compound & symmetry & case & functional & result \\
\hline
CrMoS$_{6}$ & No. 123 & at 4 GPa & DFT-LDA & net magnetic moment μ 0.06 μB per atom \\
Ta$_{2}$SiS$_{2}$ & No. 166 & -1% biaxial strain in the (0001) plane & PBE+D3(BJ) & DOS near E$_{F}$ (about ±0.2 eV) 0.381 states/eV per atom; strain energy E$_{s}$ 2.338 meV atom⁻¹; mean in-plane stress σ$_{∥}$ (positive = tensile) -1.976 GPa \\
NbWMoC$_{3}$ & No. 156 & - & GGA-PBEsol & calculated energy band gap 0.00 eV \\
ScInN$_{2}$ & No. 166 & +1% biaxial strain in the (10-10) plane & GGA-PBEsol & strain energy E$_{s}$ 2.907 meV atom⁻¹; mean in-plane stress σ$_{∥}$ (positive = tensile) 3.818 GPa \\